Relaxed structures from a DFT study of interstitial O near the interface of amorphous HfO2 on amorphous Al2O3

They can include metastable forms and reference structures, such as a clean host or a free molecule. Learned potentials proposed many of the starting structures, and made any amorphous part.

A periodic cell (Al104Hf80O317), relaxed in HSE06:
501
Lattice="11 11 0 -11 11 0 0 0 23.3476" pbc="T T T"
Al -3.295 16.691 0.04
Al 3.275 18.145 0.033
O 0.732 4.499 0.126
Al 3.319 7.165 0.104
Hf 0.049 6.535 0.224
O 0.726 15.513 0.174
Hf -0.016 17.542 0.236
Hf 1.148 20.481 0.342
Hf 1.165 9.45 0.351
Hf -6.323 13.152 0.395
Hf 4.689 13.33 0.421
O -1.35 3.08 0.493
O 7.265 7.314 0.495
O -8.643 11.158 0.501
O -1.351 14.055 0.536
O 3.73 16.435 0.534
O -3.872 7.269 0.599
O 2.382 11.142 0.632
O 3.755 5.449 0.659
Hf -2.858 12.813 0.782
Hf 8.154 12.833 0.803
Hf -6.488 9.954 1.007
O -0.927 8.272 1.121
Hf -2.941 8.955 1.079
Hf 8.055 8.97 1.05
Hf 4.464 10.056 1.052
O -0.943 19.259 1.13
O 1.661 7.544 1.197
O 1.703 18.59 1.185
O -6.602 7.787 1.349
O 4.247 8.027 1.406
O -2.405 10.969 1.456
O 8.61 11.01 1.494
O 0.94 1.929 1.649
O -3.546 4.991 1.582
O -3.642 15.963 1.642
O 0.967 12.952 1.713
O -4.682 9.8 1.808
O 6.314 9.887 1.771
Hf -5.677 5.826 1.866
O -6.652 11.95 1.938
O -0.828 5.677 2.016
O 4.408 12.228 2.017
O -6.001 14.485 1.955
O 5.06 14.776 1.967
O -0.879 16.638 2.023
Hf 0 3.748 2.087
Hf 0.049 14.786 2.161
Hf 5.101 5.464 2.256
O 0.799 20.894 2.335
O 1.009 9.659 2.437
O -4.022 12.709 2.521
O -7.675 9.858 2.627
O 7.056 12.76 2.622
Hf -8.689 11.685 2.681
O 3.512 10.088 2.836
Hf 2.39 11.81 2.808
O 1.604 4.398 2.932
Hf -0.415 8.206 3.131
Hf 2.734 8.215 3.105
O 1.598 15.415 3.106
Hf 2.822 18.95 3.094
Hf -0.427 19.369 3.136
O -2.549 8.983 3.156
O 8.394 9.013 3.157
Hf -2.612 5.251 3.329
O 3.645 6.462 3.303
Hf -2.617 16.253 3.347
O 3.849 17.247 3.327
Hf -3.604 10.899 3.392
Hf 7.35 10.872 3.365
O -1.481 3.475 3.508
O -4.435 6.434 3.517
O -1.483 14.486 3.542
O -4.468 17.406 3.538
Hf 5.314 13.642 3.66
O 1.108 7.08 3.81
Hf -5.646 13.558 3.762
O 1.075 18.238 3.76
O -7.527 12.839 4.073
O -1.621 6.916 4.213
O 3.499 12.879 4.178
O -6.465 15.51 4.176
O -1.63 17.964 4.183
O -3.91 3.943 4.34
O -3.955 14.867 4.345
Hf 2.424 5.259 4.435
O -1.911 11.531 4.383
O -9.775 11.838 4.393
O 8.943 11.533 4.471
O 1.298 11.83 4.48
O 4.546 15.235 4.637
Hf 2.646 16.085 4.641
Hf -3.55 7.914 4.747
Hf 7.412 7.888 4.737
O -4.696 9.678 4.651
O 6.304 9.694 4.7
O -7.774 8.503 4.966
O 3.15 8.531 5.036
O -0.222 9.092 4.959
O -4.338 12.302 4.952
Hf -2.534 13.447 5.038
Hf 8.385 13.479 5.036
O -0.302 20.142 4.997
O 6.454 12.535 5.147
O 1.873 3.554 5.489
Hf -0.207 11.048 5.481
Hf 10.723 11.082 5.467
O 1.903 14.483 5.608
Hf -5.266 5.547 5.694
Hf -5.239 16.435 5.703
O -3.242 16.944 5.696
O -3.248 6.028 5.766
O 5.684 7.474 5.851
O -5.247 7.578 5.909
Hf -8.494 12.591 5.946
Hf 4.643 9.248 6.021
Hf -6.346 9.309 5.984
Hf -0.368 18.172 6.044
O -0.837 5.136 6.147
O 1.469 6.08 6.128
Hf -0.364 7.204 6.096
O 4.177 11.235 6.102
O -6.837 11.332 6.074
Hf 2.636 12.605 6.136
O -5.691 14.072 6.127
O -0.853 16.106 6.128
O 1.42 17.053 6.067
O -0.713 2.041 6.151
O 8.464 8.594 6.242
O -2.459 8.662 6.204
O -0.709 13.008 6.171
O 3.857 16.798 6.555
O -9.605 11.007 6.767
O -2.837 3.194 6.88
O 3.979 5.559 6.867
O 1.42 11.004 6.854
O -6.865 13.876 6.948
O -2.819 14.188 6.87
Hf 0.729 4.162 7.042
O 4.35 13.793 7.011
Hf 0.696 15.155 7.068
Hf 5.651 12.22 7.198
Hf -5.38 12.255 7.266
O 0.974 19.217 7.309
O 0.962 8.208 7.37
O -1.102 10.625 7.417
O 9.913 10.611 7.41
Hf -2.511 5.127 7.469
O 7.74 11.832 7.491
Hf -2.486 16.122 7.491
O -4.67 4.986 7.556
Hf 7.934 9.839 7.609
Hf -3.076 9.86 7.591
O -5.118 10.144 7.634
O -3.297 11.859 7.581
O 5.895 10.101 7.687
O -4.561 16.127 7.662
Hf 2.617 17.974 7.687
O 1.676 2.423 7.778
Hf 2.607 6.948 7.766
O -1.39 6.974 7.839
O -7.274 8.732 7.842
O -1.351 17.957 7.825
O 3.75 8.666 7.881
O 1.618 13.423 7.861
Hf -1.556 1.812 8.059
Hf -1.56 12.81 8.081
O -0.879 3.803 8.401
Hf 0.647 9.949 8.398
O -0.887 14.806 8.418
O 1.515 16.386 8.443
Hf 0.68 20.953 8.352
O 1.526 5.338 8.471
Hf 4.893 15.04 8.62
Hf -6.16 15.317 8.578
O 3.885 11.773 8.69
O -7.045 11.859 8.693
O -5.091 13.543 8.834
O 6.005 13.352 8.922
O 0.023 0.846 9.346
O 4.142 16.909 9.326
O 4.103 6.029 9.447
O -2.636 9.222 9.366
O 8.421 9.233 9.393
Hf 4.308 9.914 9.446
Hf -6.697 9.965 9.426
O 0.009 11.819 9.382
O -2.574 5.488 9.517
O -2.52 16.508 9.547
Hf -8.772 12.724 9.619
Hf 2.239 12.658 9.639
O 3.222 3.581 9.687
O -8.839 10.399 9.712
O 3.199 14.524 9.696
O 2.138 10.331 9.765
Hf -1.564 7.346 9.861
O 2.111 7.327 9.949
O -0.045 8.733 9.947
Hf -1.519 18.342 9.858
O 0.047 19.705 9.906
O -2.109 2.192 9.974
O -5.226 8.511 10.024
O -2.104 13.209 9.998
O 2.301 18.341 9.96
O 5.819 8.461 10.073
Hf 2.213 16.243 10.319
Hf 2.163 5.281 10.379
O 5.882 10.94 10.431
O -5.096 11.031 10.372
Hf -1.399 4.058 10.509
Hf -1.374 15.065 10.536
O 0.818 3.764 10.556
O 0.814 14.795 10.574
Hf -5.461 13 10.772
O 5.634 14.981 10.776
O -5.368 15.09 10.784
Hf -6.48 7.179 10.876
Hf 5.612 12.893 10.872
O -0.448 6.048 11.006
Hf 4.609 7.173 11.025
O -0.41 17.068 11.013
Hf -3.754 9.638 11.065
Hf 7.289 9.603 11.086
O -7.354 9.022 11.244
O -7.306 12.531 11.244
Hf -0.796 0.861 11.278
O 3.64 8.952 11.255
Hf -0.788 11.854 11.308
O 3.731 12.499 11.263
Hf 1.514 8.892 11.365
Hf 1.542 19.92 11.37
O -2.621 7.887 11.49
O -2.562 18.877 11.512
O 1.281 1.45 11.584
O 1.304 12.452 11.595
O -2.726 11.278 11.756
O 8.262 11.293 11.756
O -2.751 4.439 12.022
Al -4.48 4.766 12.032
O -4.856 6.507 11.998
O 3.229 16.965 12.022
O -0.833 2.713 12.104
O 3.213 5.988 12.059
O 6.215 6.51 12.085
O -0.005 10.127 12.123
O -0.808 13.707 12.129
O -2.712 15.445 12.057
Al -4.438 15.755 12.072
O -0.018 21.129 12.096
Al 0.869 3.17 12.234
Al 0.894 14.178 12.241
O -4.557 13.097 12.617
Al -8.267 12.211 12.729
Al 2.753 12.21 12.745
O 6.472 13.071 12.696
Al -0.255 6.273 12.771
Al -0.222 17.279 12.773
O 1.136 18.467 12.832
O 1.106 7.454 12.855
Al -3.519 7.336 12.959
O -4.175 9.1 12.984
O 6.885 9.09 13.017
Al -3.438 18.338 13.008
O 0.664 4.78 13.087
O 0.674 15.781 13.106
O -8.881 10.459 13.211
O 2.135 10.465 13.231
Al -2.889 12.344 13.293
Al 8.122 12.334 13.32
O 2.232 2.902 13.366
O 2.249 13.903 13.38
O -1.93 6.327 13.546
O -6.769 11.652 13.641
O -1.89 17.327 13.576
Al 2.753 17.61 13.643
Al 2.728 6.626 13.671
O 4.254 11.645 13.666
O -1.181 11.736 13.675
O 9.825 11.742 13.671
O -4.425 4.602 13.824
Al -10.674 10.673 13.871
Al 0.339 10.675 13.884
O -4.399 15.595 13.858
Al -2.638 4.546 13.95
O -7.457 8.205 13.991
O 3.55 8.202 14.006
Al -2.609 15.544 13.984
Al -5.385 12.573 14.132
Al 5.633 12.549 14.198
O -2.371 2.814 14.279
Al -7.425 10.025 14.257
Al 3.578 10.026 14.278
O -2.381 13.803 14.279
O 4.377 5.882 14.5
O -4 11.491 14.471
O 7.028 11.474 14.523
O 4.371 16.883 14.481
Al -4.174 9.729 14.645
Al 1.519 4.078 14.681
O -4.247 7.303 14.72
Al 6.837 9.712 14.68
Al 1.514 15.084 14.689
O 6.771 7.306 14.759
O 0.853 1.195 14.89
Al -0.789 2.115 14.908
O 0.854 12.199 14.896
Al -0.795 13.109 14.902
Al -6.102 7.548 15.016
Al 4.906 7.541 15.041
O 1.94 5.827 15.09
Al -5.604 15.621 15.122
Al 5.389 15.627 15.109
O 1.946 16.835 15.081
O -0.18 9.633 15.217
O -0.192 20.631 15.204
O -0.174 3.811 15.331
O -5.823 9.509 15.279
O 5.18 9.503 15.294
O -5.778 13.815 15.35
O -0.189 14.811 15.33
O 5.22 13.825 15.366
O -2.782 9.182 15.593
O 8.22 9.177 15.64
O -2.59 5.201 15.774
O -7.947 10.796 15.773
O 3.054 10.801 15.79
O -2.585 16.191 15.809
Al -2.799 7.3 15.868
Al -2.807 18.307 15.927
O 2.392 3.183 15.989
Al -8.817 12.332 16.037
Al 2.179 12.338 16.049
O 2.382 14.191 16.003
O -1.028 7.076 16.192
O -1.037 18.074 16.225
Al -1.675 10.405 16.336
O -1.371 12.203 16.309
O 9.623 12.211 16.312
Al -0.775 5.177 16.426
Al 9.315 10.416 16.354
Al -0.777 16.17 16.443
Al 0.05 8.447 16.507
Al 0.041 19.451 16.498
O -6.675 7.363 16.677
O 4.32 7.365 16.699
Al 2.238 6.24 16.827
Al 2.237 17.241 16.819
O -5.16 15.872 16.877
O 5.837 15.889 16.866
Al -6.657 10.305 16.99
Al 4.343 10.314 17.008
Al -5.509 13.408 17.125
Al 5.488 13.423 17.138
O 1.618 7.913 17.161
O 1.606 18.91 17.151
Al -3.375 4.66 17.311
O -5.727 11.741 17.285
O 5.278 11.753 17.277
O -3.763 13.836 17.347
O 7.231 13.853 17.343
Al -3.38 15.64 17.334
O 0.69 5.507 17.364
O 0.701 16.485 17.359
O -3.636 7.162 17.468
O -3.657 18.169 17.51
O -0.656 9.694 17.628
O -2.99 10.96 17.589
O 8.006 10.975 17.615
Al -2.503 12.639 17.552
Al 8.488 12.655 17.552
O -0.653 20.699 17.624
O -8.544 12.536 17.745
Al 2.529 3.373 17.781
Al -5.374 7.63 17.804
Al 5.605 7.636 17.845
O 2.464 12.543 17.756
Al 2.52 14.383 17.793
O -1.445 4.366 17.909
O 3.173 5.167 17.887
O -1.424 15.357 17.942
O 3.174 16.181 17.898
O -5.46 9.349 18.015
O 5.533 9.36 18.039
O -8.041 10.058 18.196
O 2.962 10.067 18.212
Al 4.882 4.973 18.445
O -6.613 14.159 18.387
O 4.392 14.176 18.402
Al 4.888 15.994 18.439
Al 2.13 8.648 18.695
Al -4.098 10.22 18.692
Al 6.891 10.243 18.724
Al 2.105 19.652 18.683
O 1.153 3.546 18.944
Al 0.139 5.056 19.042
O 1.155 14.538 18.965
Al 0.129 16.032 19.04
O -1.893 2.06 19.119
O -3.399 5.123 19.051
O -1.875 13.029 19.119
O -3.395 16.107 19.067
O -5.684 6.594 19.163
O 5.289 6.569 19.181
Al -0.302 10.37 19.231
Al -8.327 11.497 19.242
Al -0.319 21.373 19.228
Al -2.978 6.95 19.253
Al 2.677 11.507 19.259
Al -3.001 17.954 19.281
O -1.249 6.828 19.485
O -3.308 8.835 19.486
O 7.666 8.863 19.525
O -10.152 11.622 19.55
O -1.279 17.841 19.504
Al -2.2 3.838 19.561
O 0.854 11.627 19.576
Al -2.198 14.816 19.584
O 0.674 8.97 19.66
O 0.656 19.975 19.665
O 1.133 6.23 19.998
O 3.056 7.912 19.971
O 1.102 17.235 19.969
O 3.029 18.906 19.95
O -4.288 11.397 20.073
O 6.685 11.438 20.095
Al 0.986 2.3 20.181
Al 0.995 13.304 20.223
O -8.264 12.992 20.27
O 2.749 12.999 20.283
O -5.67 15.417 20.253
O 5.334 15.453 20.255
Al 0.014 7.537 20.441
O -1.543 10.765 20.388
O 9.436 10.811 20.365
Al -7.039 14.205 20.395
Al 3.966 14.225 20.384
Al -0.008 18.539 20.446
O -0.756 4.224 20.525
O -7.252 10.629 20.537
Al -2.737 12.258 20.514
Al 8.243 12.296 20.518
O 3.758 10.65 20.551
O -0.754 15.194 20.559
Al 2.704 6.309 20.833
O -3.192 14.005 20.832
O 7.821 14.055 20.844
Al 2.669 17.301 20.795
Al -5.289 6.104 20.969
Al 5.712 6.073 20.993
O -3.729 6.967 20.98
O -3.766 17.981 20.968
Al -7.045 8.871 21.145
O 2.967 15.527 21.139
O 3 4.526 21.173
Al -3.741 8.704 21.189
Al 7.229 8.707 21.229
Al 3.953 8.896 21.176
Al -5.721 11.26 21.211
Al 5.264 11.305 21.263
O -5.343 9.335 21.445
O -5.951 13.203 21.4
O 5.059 13.268 21.42
O 5.645 9.386 21.535
Al -4.633 14.463 21.627
Al 6.376 14.507 21.632
O -6.701 6.955 21.716
O 4.324 6.962 21.765
O 0.458 2.413 21.889
O 0.474 13.402 21.939
O 0.066 8.054 22.149
Al -1.457 10.623 22.135
Al 9.527 10.659 22.105
O 0.037 19.06 22.155
Al -0.645 3.873 22.323
O -2.514 12.009 22.289
O 8.47 12.042 22.297
O -4.625 5.11 22.398
O -2.622 9.311 22.42
O 8.376 9.363 22.407
Al -0.656 14.853 22.374
O -4.591 16.065 22.364
O 1.909 17.339 22.439
O 1.971 6.331 22.482
O -1.579 5.52 22.716
O -7.897 8.947 22.794
O 3.027 8.967 22.763
O -1.604 16.489 22.757
Al 2.526 4.56 22.95
O -10.941 10.946 22.859
O 0.072 10.933 22.918
Al 2.476 15.561 22.908
O -5.821 11.294 22.988
O 5.105 11.419 23.036
O -8.178 13.785 23.247
Al 1.31 1.548 23.258
Al -3.242 5.735 23.32
Al 1.326 12.542 23.329
O -4.414 13.684 23.27
O 6.617 13.742 23.292
O 2.799 13.795 23.252

A periodic cell (Al104Hf80O317, charge -1, net moment 1 μB), relaxed in HSE06:
501
Lattice="11 11 0 -11 11 0 0 0 23.3476" pbc="T T T"
O 0.75 4.522 0.117
O 0.777 15.544 0.136
Hf 0.029 6.566 0.17
Al 3.278 7.204 0.17
Hf 0.037 17.559 0.272
Hf 1.234 20.549 0.296
Hf 1.167 9.538 0.364
Hf -6.279 13.292 0.424
Hf 4.714 13.278 0.439
O -1.331 3.045 0.522
O -8.541 11.201 0.451
O -1.298 14.07 0.514
O 3.869 16.421 0.508
O 3.76 5.514 0.635
O -3.909 7.227 0.612
O 6.989 7.243 0.641
O 2.42 11.179 0.566
Hf -2.808 12.829 0.794
Hf 8.195 12.758 0.838
Hf -6.468 10.026 0.947
O 8.875 10.851 1
Hf -2.926 8.913 1.102
Hf 7.993 8.966 1.142
Hf 4.451 10.063 1.05
O 1.512 7.656 1.172
O -1.005 8.161 1.16
O -6.565 7.782 1.339
O -1.159 19.057 1.265
O -2.427 10.952 1.427
O 1.474 18.691 1.372
O 4.385 7.879 1.505
O 1.001 1.947 1.618
O -3.478 4.981 1.621
O -3.46 15.999 1.581
O 6.319 10.045 1.74
O 0.984 12.941 1.66
Hf 5.49 5.826 1.839
O -4.714 9.81 1.813
Hf -5.546 5.774 1.866
O -5.878 14.737 1.933
O -0.719 5.669 2.042
O -6.573 12.095 1.96
O 4.382 12.113 2.012
O 5.106 14.715 1.981
Hf 0.092 3.772 2.102
O -0.716 16.625 2.069
Hf 0.108 14.758 2.163
O 0.758 20.971 2.246
O 0.739 9.95 2.286
O -7.674 9.882 2.528
O -3.904 12.74 2.604
Hf -8.703 11.694 2.688
O 7.138 12.604 2.663
O 3.27 9.937 2.755
Hf 2.304 11.776 2.779
O 1.715 4.391 2.951
Hf 0.02 8.126 3.01
Hf -0.086 19.184 3.03
O -2.63 9.02 3.147
O 1.7 15.337 3.068
Hf 3.04 18.918 3.059
O 8.131 9.123 3.247
Hf -2.493 16.275 3.35
O 4.022 17.201 3.342
Hf -2.514 5.266 3.388
Hf -3.602 10.856 3.361
O -1.424 3.476 3.514
O -4.354 6.468 3.496
O -1.428 14.45 3.512
O -4.253 17.486 3.48
O 4.25 6.237 3.553
O 1.678 7.171 3.636
Hf 3.429 8.065 3.563
Hf -5.699 13.562 3.632
Hf 7.025 10.803 3.687
Hf 5.305 13.639 3.699
O 1.389 18.06 3.818
O -1.444 6.978 4.125
O 5.13 9.536 4.067
O -7.531 12.739 4.066
O -1.486 18.011 4.12
O 3.506 12.784 4.174
O -3.907 3.91 4.297
O -3.895 14.955 4.302
O -9.794 11.859 4.362
Hf 2.631 5.104 4.511
O -2.017 11.504 4.469
O 8.875 11.469 4.477
O 1.245 11.869 4.46
O -6.486 15.103 4.592
Hf 2.626 16.147 4.628
Hf -3.459 7.942 4.716
O 4.531 15.191 4.672
O -0.037 9.039 4.836
O -4.561 9.757 4.807
O -0.129 20.097 4.834
Hf 7.634 7.896 4.85
O -7.61 8.557 4.864
Hf 8.415 13.429 4.976
Hf -2.572 13.464 5.018
O -4.532 12.549 5.141
O 6.405 12.454 5.121
Hf -0.222 10.985 5.446
Hf 10.736 11.031 5.38
Hf -5.202 16.501 5.442
O 1.872 3.495 5.485
Hf -5.246 5.57 5.614
O -3.169 5.992 5.641
O 3.25 8.163 5.566
O 6.88 9.797 5.558
O 1.943 14.498 5.602
O -3.134 16.959 5.645
O 5.843 7.525 5.829
O 1.375 6.059 5.927
O -5.11 7.593 5.929
Hf -8.403 12.585 5.999
O -0.746 2.015 6.085
O -0.889 5.118 6.121
Hf -0.489 7.212 6.089
Hf -6.291 9.274 6.069
O -6.828 11.232 6.093
Hf 2.622 12.594 6.115
O -0.712 12.98 6.143
O -0.866 16.029 6.061
O 1.4 17.001 6.121
Hf -0.387 18.152 6.074
O -2.287 8.623 6.165
O 4.172 11.202 6.219
Hf 4.797 9.27 6.276
O -2.15 19.406 6.35
O 3.871 16.929 6.44
O 3.922 5.587 6.59
O -9.609 10.993 6.737
O -2.865 3.147 6.829
O 1.417 10.974 6.801
O -6.757 13.739 6.833
O -2.829 14.133 6.869
Hf 0.696 4.154 6.975
Hf 0.689 15.134 7.049
O 4.374 13.786 7.061
Hf -5.372 12.261 7.203
O 0.893 8.199 7.319
O 9.905 10.618 7.337
Hf 5.635 12.214 7.318
O 0.981 19.208 7.293
Hf -2.531 5.074 7.447
O -1.083 10.596 7.395
O -4.651 15.979 7.364
Hf -2.513 16.053 7.45
O -4.684 4.995 7.471
Hf 2.615 7.023 7.453
Hf -3.074 9.834 7.528
Hf 7.955 9.831 7.452
O -3.274 11.816 7.554
O 7.726 11.819 7.569
O -5.107 10.14 7.696
Hf 2.603 17.946 7.695
O 1.592 2.412 7.777
O -1.456 6.925 7.847
O 1.634 13.386 7.849
O -7.27 8.703 7.856
O 5.877 10.104 7.915
O -1.216 17.736 7.882
Hf -1.543 1.794 8.023
O 3.768 8.652 8.02
Hf -1.54 12.768 8.054
Hf -6.33 15.205 8.206
O 1.666 5.333 8.269
Hf 0.666 20.956 8.319
O -0.9 3.818 8.362
Hf 0.664 9.935 8.386
O -0.894 14.778 8.398
O 1.562 16.321 8.443
O -7.08 11.844 8.682
Hf 4.935 15.049 8.652
O 3.937 11.793 8.807
O -5.104 13.596 8.785
O 6.048 13.37 8.982
O -0.01 0.799 9.322
O 4.13 5.981 9.303
O 8.365 9.143 9.275
O -2.692 9.232 9.322
O 4.156 16.909 9.303
Hf -6.699 9.981 9.444
O 0.022 11.799 9.367
O -2.636 5.454 9.495
O -2.613 16.45 9.511
O 3.268 3.526 9.597
Hf 4.32 9.898 9.567
Hf -8.76 12.712 9.583
O -8.864 10.371 9.696
Hf 2.235 12.665 9.665
O 3.227 14.513 9.687
O 2.137 10.317 9.785
Hf -1.537 18.304 9.818
O -2.076 2.204 9.947
Hf -1.626 7.35 9.852
O 1.977 7.286 9.913
O -0.108 8.748 9.903
O 0.017 19.684 9.876
O -5.249 8.514 10.038
O -2.111 13.178 9.966
O 2.282 18.304 9.955
O 5.848 8.447 10.127
Hf 2.235 5.309 10.22
Hf 2.216 16.209 10.322
O -5.133 11.058 10.399
O 0.83 3.871 10.532
Hf -1.416 4.08 10.494
Hf -1.414 15.033 10.513
O 5.848 10.923 10.602
O 0.823 14.759 10.568
Hf -5.505 13.098 10.732
O 5.612 14.995 10.8
Hf 4.692 7.04 10.935
Hf -6.501 7.181 10.869
Hf 5.568 12.891 10.909
O -0.563 6.079 11.028
Hf 7.343 9.594 11.046
O -5.451 15.09 10.973
O -0.442 17.027 10.988
Hf -3.785 9.676 11.05
O 3.62 8.796 11.233
O -7.39 9.008 11.242
O -7.321 12.53 11.236
Hf -0.785 0.891 11.258
Hf 1.5 8.798 11.303
Hf -0.776 11.812 11.298
O 3.689 12.534 11.314
Hf 1.509 19.912 11.333
O 1.279 1.494 11.544
O -2.673 7.91 11.472
O -2.529 18.871 11.498
O 1.282 12.438 11.619
O 8.288 11.304 11.734
O -2.707 11.263 11.76
O -2.763 4.449 12.026
Al -4.49 4.78 12.042
O 3.212 5.987 11.987
O -4.882 6.516 12.006
O 3.222 16.958 12.027
O -0.821 2.749 12.072
O 6.258 6.495 12.106
O 0.008 10.092 12.117
O -0.836 13.684 12.099
O -2.693 15.444 12.081
O -0.011 21.142 12.086
Al 0.879 3.232 12.197
Al 0.861 14.165 12.246
Al -4.419 15.736 12.152
O -4.531 13.081 12.601
Al -8.276 12.237 12.716
O 6.473 13.079 12.704
Al -0.238 17.271 12.744
Al -0.283 6.281 12.773
Al 2.728 12.212 12.787
O 1.12 18.458 12.809
Al -3.55 7.363 12.95
O 1.099 7.436 12.852
O -4.207 9.122 12.978
O 6.956 9.103 13.004
Al -3.411 18.353 12.999
O 0.614 4.79 13.119
O 0.643 15.773 13.107
O -8.889 10.496 13.227
O 2.14 10.483 13.265
Al 8.131 12.334 13.307
Al -2.875 12.352 13.279
O 2.213 2.924 13.356
O 2.22 13.911 13.392
O -1.965 6.361 13.56
Al 2.733 6.626 13.621
O -6.776 11.677 13.647
O -1.88 17.342 13.588
Al 2.736 17.624 13.637
O -1.162 11.73 13.677
O 4.255 11.658 13.685
O 9.841 11.765 13.657
O -4.431 4.609 13.833
Al -2.644 4.555 13.944
Al -10.672 10.689 13.875
Al 0.349 10.658 13.872
O -4.357 15.588 13.925
O -7.476 8.221 14.003
O 3.537 8.201 14.023
Al -2.57 15.546 14.011
Al -5.371 12.585 14.107
Al 5.646 12.544 14.207
O -2.364 2.824 14.267
Al 3.581 10.026 14.287
Al -7.432 10.053 14.263
O -2.35 13.802 14.289
O 4.397 5.874 14.465
O -3.989 11.504 14.48
O 7.044 11.472 14.518
O 4.361 16.886 14.489
Al -4.181 9.743 14.641
Al 1.508 4.09 14.675
O -4.267 7.318 14.719
Al 6.86 9.703 14.669
Al 1.512 15.094 14.693
O 6.786 7.332 14.759
O 0.852 1.211 14.907
Al -0.786 2.126 14.908
O 0.864 12.198 14.911
Al -0.776 13.102 14.913
Al 4.91 7.537 15.019
Al -6.116 7.557 15.013
O 1.963 5.833 15.073
Al -5.608 15.614 15.134
Al 5.384 15.629 15.115
O 1.937 16.85 15.086
O -0.178 9.633 15.219
O -0.182 20.66 15.239
O -5.83 9.523 15.291
O 5.192 9.508 15.28
O -0.171 3.811 15.358
O -5.772 13.802 15.366
O 5.24 13.821 15.382
O -0.175 14.818 15.36
O -2.783 9.186 15.578
O 8.234 9.189 15.665
O -2.586 5.204 15.778
Al -2.794 7.3 15.84
O -7.935 10.824 15.792
O 3.072 10.812 15.805
O -2.549 16.206 15.825
Al -2.784 18.319 15.922
O 2.4 3.204 15.989
Al -8.816 12.357 16.042
O 2.398 14.204 16.006
Al 2.191 12.347 16.056
O -1.024 7.079 16.19
O -1.017 18.097 16.248
Al -1.676 10.407 16.326
O -1.357 12.204 16.32
O 9.617 12.219 16.307
Al -0.769 5.182 16.431
Al 9.334 10.425 16.386
Al 0.052 8.45 16.509
Al -0.746 16.194 16.466
Al 0.05 19.48 16.538
O -6.694 7.357 16.677
O 4.337 7.351 16.683
Al 2.25 6.253 16.809
Al 2.272 17.274 16.822
O -5.156 15.885 16.883
O 5.847 15.892 16.868
Al -6.66 10.322 17.007
Al 4.36 10.321 17.002
Al -5.497 13.409 17.142
O 1.629 7.926 17.16
Al 5.51 13.421 17.151
O 1.618 18.937 17.181
Al -3.367 4.67 17.317
O 5.305 11.75 17.302
Al -3.375 15.669 17.334
O 0.7 5.522 17.363
O -5.705 11.739 17.365
O -3.75 13.856 17.354
O 7.251 13.859 17.377
O 0.728 16.527 17.392
O -3.632 7.175 17.45
Al -2.499 12.645 17.549
O -3.638 18.149 17.504
O -0.661 9.7 17.626
O -2.997 10.971 17.579
O 8.026 10.983 17.64
Al 8.513 12.66 17.57
O -0.641 20.723 17.682
Al 2.533 3.399 17.781
Al -5.372 7.628 17.788
Al 5.627 7.631 17.821
O -8.532 12.563 17.752
O 2.471 12.556 17.765
Al 2.54 14.397 17.794
O -1.434 4.364 17.917
O 3.181 5.187 17.889
O 3.189 16.193 17.907
O -5.48 9.342 18.022
O 5.543 9.352 18.015
O -1.391 15.388 17.967
O -8.042 10.082 18.223
O 2.987 10.078 18.22
Al 4.888 4.995 18.448
O -6.6 14.183 18.404
O 4.402 14.177 18.399
Al 4.901 15.989 18.44
Al 2.14 8.665 18.692
Al 6.884 10.245 18.711
Al -4.132 10.26 18.677
Al 2.096 19.682 18.714
O 1.161 3.568 18.948
Al 0.139 5.071 19.043
O 1.182 14.566 18.976
O -1.832 2.028 19.132
O -3.383 5.142 19.055
O -1.867 13.041 19.117
O -3.381 16.118 19.072
Al 0.151 16.06 19.066
O -5.658 6.589 19.151
O 5.306 6.594 19.182
Al -2.971 6.98 19.229
Al -0.302 10.39 19.222
Al -8.33 11.53 19.25
Al 2.689 11.511 19.265
Al -2.992 17.956 19.287
Al -0.345 21.385 19.333
O -1.241 6.851 19.44
O 7.649 8.841 19.502
O -3.334 8.867 19.475
Al -2.19 3.827 19.56
O 0.681 8.994 19.645
O -10.152 11.639 19.567
O 0.862 11.641 19.571
Al -2.177 14.829 19.577
O -1.273 17.875 19.554
O 0.667 19.989 19.722
O 1.124 6.248 20.01
O 3.044 7.939 19.991
O 3.044 18.927 19.97
O -4.288 11.433 20.076
O 6.688 11.429 20.081
O 1.093 17.249 20.065
Al 0.98 2.32 20.181
Al 1.017 13.316 20.207
O -8.26 13.021 20.283
O 2.77 13.008 20.289
O 5.348 15.442 20.251
O -5.653 15.453 20.27
Al 0.002 7.564 20.413
O -1.551 10.772 20.378
Al -7.037 14.242 20.407
Al 3.984 14.237 20.409
O -0.755 4.227 20.534
O -7.226 10.668 20.549
O 9.44 10.767 20.528
Al 8.282 12.249 20.519
Al -2.726 12.277 20.517
Al -0.015 18.573 20.514
O 3.745 10.645 20.579
O -0.745 15.213 20.563
Al 2.695 6.344 20.843
O -3.175 14.034 20.832
O 7.807 14.028 20.791
Al 2.689 17.325 20.816
Al -5.208 6.072 20.929
Al 5.7 6.104 21
O -3.694 6.991 20.968
O -3.747 17.967 21.011
Al -7.003 8.919 21.116
O 3.005 4.573 21.174
Al -3.732 8.728 21.185
Al 7.244 8.712 21.209
Al 3.975 8.885 21.199
Al -5.703 11.327 21.231
O 2.985 15.557 21.158
Al 5.277 11.29 21.251
O -5.935 13.263 21.416
O -5.323 9.384 21.493
O 5.662 9.389 21.502
O 5.067 13.267 21.455
Al -4.607 14.499 21.634
O -6.598 6.962 21.669
Al 6.417 14.461 21.667
O 4.326 6.996 21.762
O 0.486 2.443 21.892
O 0.515 13.436 21.917
O 0.002 8.082 22.11
Al -1.462 10.621 22.127
O 0.081 19.096 22.234
Al -0.637 3.857 22.345
O -2.496 12.026 22.288
O 8.393 12.093 22.279
O -4.561 5.084 22.381
O -2.624 9.313 22.433
Al 9.427 10.671 22.399
Al -0.609 14.878 22.365
O -4.621 16.096 22.425
O 1.968 6.395 22.494
O 8.342 9.232 22.45
O 2.037 17.422 22.53
O -1.58 5.49 22.723
O -1.561 16.547 22.745
O -7.818 8.93 22.8
O -10.86 10.973 22.809
O 0.086 10.972 22.844
O 3.141 8.972 22.875
Al 2.541 15.583 22.933
Al 2.535 4.606 22.953
O -5.783 11.403 23.003
O 5.092 11.384 23.023
Al 1.355 1.562 23.228
O -8.14 13.843 23.241
Al -3.214 5.71 23.345
Al 1.362 12.568 23.278
O -4.347 13.719 23.279
O 6.646 13.712 23.34
O 2.844 13.818 23.262
Al -3.231 16.775 23.313
Al 3.54 18.118 23.274
